First-principles data

TMS-functionalized α-cristobalite SiO2(101) with 2.4 O-TMS and 2.4 OH per nm², surface C atom (bonded to 3 H, and to Si of the adsorbate; 2.0 Å below the adsorbate-free surface's top heavy atom) beside reacted SiF2 (turned into CH3F2Si (with CH3 from the slab, on Si)), adsorbed at an areal density of 0.61/nm² by PBEsol ΔSCF on r2SCAN+rVV10 geometries (remark: its lab check passed, but had no case like this; one of several forms of this termination; other products may be lower) -> binding energy Eb of the carbon 1s level with respect to the vacuum level of the surface without adsorbates (calibrated to one measured line) 288.96 eV